Computed values

MgBeF4 (space group Cmcm) by DFT (r2SCAN) -> net spin moment 0.00 μ_B/atom